DFT results

When KSrZrNbO6 (space group P4/nmm) is calculated with PBEsol (remark: doubtful), the hole effective mass mh* harmonically averaged over directions is 1.575 mₑ.
We ran PBEsol on VCoSi (space group Pnma) (-1.5% biaxial strain in the (001) plane) and found that its largest Co–ligand distance in the first coordination shell is 2.254 Å and its perpendicular strain ε⊥ along the (001) normal is 1.180 %.
We ran PBE on Fe2RuNi (space group P4/mmm) (remark: not the ground state; doubtful) and found that its net spin moment is 1.59 Bohr magnetons per atom.
When ZrSnS4 (space group C2/m) is calculated with rev-vdW-DF2, the cell volume per atom is 22.9 Å3/atom.
We ran PBEsol on LaLuAl2O6 (space group I-42m) and found that its hole effective mass mh* harmonically averaged over directions is 1.057 mₑ.
When Ga2AlN3 (space group Imm2) (+2% uniaxial strain along [010], other dimensions held) is calculated with r2SCAN, the lowest optical phonon frequency at Γ (imaginary shown as negative) is 181.3 cm-1, the mean electronic dielectric constant ε∞ is 5.077 and the directionally averaged long-wavelength refractive index is 2.253.
When chromic oxide (space group R-3c) (+0.5% biaxial strain in the (11-20) plane) is calculated with PET-OMat-S (machine-learned potential), the strain-induced change in total energy is 0.532 meV per atom and the avg. in-plane stress (+ = tension) is 1.678 GPa.
When NaGaO2 (space group Pna21) is calculated with PBE0@PBE, the calculated energy gap is 5.20 eV.
We ran PBE on In2B3As5 (space group Fmm2) (at 0.5 GPa) and found that its D(E) averaged from about 0.2 eV below to about 0.2 eV above EF is 0.373 states/eV per atom.
When orthorhombic perovskite monostrontium ruthenate (-1.2% biaxial strain in the (100) plane) is calculated with TPSS, the D(E) averaged from about 0.4 eV below to about 0.4 eV above EF is 0.836 states/eV per atom.
We ran PBEsol on Mn3Zn2Al (space group P4/mmm) and found that its D(E) averaged from about 0.2 eV below to about 0.2 eV above EF is 0.735 states/eV per atom, its spin polarization near EF is -49.88 % and its maximum atom-resolved spin moment is 3.023 μ_B.
When PtNi2 (space group P-3m1) is calculated with LAK (remark: doubtful: it includes the strain energy of another functional's geometry), the enthalpy of formation is -0.02 eV per atom.
We ran r²SCAN+rVV10 on Cr3B4 (space group Immm) (+1% biaxial strain in the (001) plane) and found that its calculated energy gap is 0.00 eV. Experimentally, unstrained Cr3B4 (Immm) has a band gap of 0 eV (metallic, no gap).
When Pb3HfTi2O9 (space group P4mm) is calculated with PBEsol, the hole effective mass mh* harmonically averaged over directions is 0.492 mₑ.
When Fe4Co5Pt (space group Cmmm) is calculated with PET-OMat-S (machine-learned potential), the lowest optical phonon frequency at Γ (imaginary shown as negative) is -97.26 cm-1.
When ordered W0.5Mo0.5O3 (space group Amm2) (+2% biaxial strain in the (001) plane) is calculated with revPBE, the strain-induced change in total energy is 9.411 meV per atom and the avg. in-plane stress (+ = tension) is 5.035 GPa.
When PbAs2Se2Te2 (space group R-3m) is calculated with PBE+rVV10L (remark: doubtful: the gap is so narrow that the bands may be inverted), the hole effective mass mh* harmonically averaged over directions is 0.150 mₑ.
We ran PET-OMat-S (machine-learned potential) on MoCo3GeSi3 (space group R3) and found that its G_VRH is 79.52 GPa, its Young's modulus E in the Hill approximation is 206.6 GPa, its elastic stiffness coefficient c11 is 274.8 GPa, its elastic stiffness coefficient c12 is 109.6 GPa, its elastic stiffness coefficient c13 is 124.4 GPa and its elastic stiffness coefficient c33 is 275.7 GPa.
We ran PBE on RuIr4Co3 (space group P2) (+6.75% shear strain between [001] and [010]) and found that its net spin moment is 0.60 Bohr magnetons per atom.
When ZnHfO3 (space group R3c) is calculated with SevenNet-l3i5 (machine-learned potential), the G_VRH is 72.46 GPa, the Young's modulus E in the Hill approximation is 186.6 GPa, the elastic stiffness coefficient c11 is 267.5 GPa, the elastic stiffness coefficient c12 is 111.5 GPa, the elastic stiffness coefficient c13 is 92.78 GPa and the elastic stiffness coefficient c33 is 205.1 GPa.
We ran PBE+U on Mn2V3O8 (space group P63mc) and found that its net spin moment is 1.00 Bohr magnetons per atom.
When ordered Ga0.25Al0.75N (space group P-43m) (at 12 GPa) is calculated with CHGNet 0.3.0 (machine-learned potential), the lowest optical phonon frequency at Γ (imaginary shown as negative) is 210.2 cm-1.
When SnHfO3 (space group R-3) (-1.5% biaxial strain in the (0001) plane) is calculated with rev-vdW-DF2, the hole effective mass mh* harmonically averaged over directions is 0.549 mₑ, the strain-induced change in total energy is 5.130 meV per atom and the avg. in-plane stress (+ = tension) is -3.082 GPa.
We ran LDA on CuAlCl2Br2 (space group Cm) (-2% uniaxial strain along [010]) and found that its strain-induced change in total energy is 2.389 meV per atom and its uniaxial stress σ (positive in tension) is -1.762 GPa.